With GGA-PBE, we obtain for the (001) surface of SnGe in Pmma (18.8 Å film, hydrogen-capped) a calculated band gap of 0.00 eV. With GGA-PBE, we obtain for Ga$_{6}$PNAs$_{4}$ in Cm an energy of mixing from Ga3PAs2 and Ga3NAs2 in the Cm structure of 15.96 meV/atom. With GGA-PBEsol, we obtain for MnCu$_{5}$(001) surface in P2/m (d$_{slab}$ = 12.7 Å) a magnetic moment of 0.63 μB/atom. With GGA-PBEsol, we obtain for a substitutional tungsten impurity at the molybdenum site (WMo) in WC-type MoC (1-in-18 replacement) a density of states within about 0.4 eV of the Fermi level of 0.219 states/eV per atom. Calculations on a sheet of W2S3Se in Pm (2 layers) with rev-vdW-DF2 (remark: doubtful) yield an ionization potential of 4.73 eV. With GGA-PBEsol, we obtain for ZnSnO$_{3}$ in C2/m an electron effective mass of 0.25 m_e. Calculations on a substitutional hafnium impurity at the zirconium site (HfZr) in ZrAl$_{3}$ in C2/m (1-in-8 replacement) with r2SCAN meta-GGA yield a lattice constant a of 5.651 Å, a lattice constant b of 5.652 Å, a lattice constant c of 9.061 Å, a mean distance from the doped site to its 12 nearest neighbours of 2.893 Å and a change in volume per atom of -0.285 %. Calculations on CsKAgInCl$_{6}$ in F$\bar{4}$3m with r2SCAN meta-GGA yield a formation energy of -1.64 eV/atom. Calculations on ordered Zr$_{0.5}$Ti$_{0.5}$Si(100) surface in Pmn2$_{1}$ (d$_{slab}$ = 3.7 Å) with DFT-LDA yield a work function of 4.27 eV. Calculations on a substitutional aluminum impurity at the zinc site (AlZn) (next to 5 Pt and 1 Zn) in Pt$_{3}$Zn$_{3}$Ge$_{2}$ in Pm (1-in-12 replacement) with GGA-PBE yield a density of states within about 0.4 eV of the Fermi level of 0.324 states/eV per atom. With r2SCAN meta-GGA, we obtain for ordered In$_{0.5}$Ga$_{0.5}$Te(11$\bar{2}$0) surface in R$\bar{3}$m (d$_{slab}$ = 4.2 Å) an electron affinity of 4.76 eV. With SevenNet-0+D3(BJ) (machine-learned potential), we obtain for ordered InSe$_{0.5}$S$_{0.5}$ in R3m a formation energy of -0.54 eV/atom.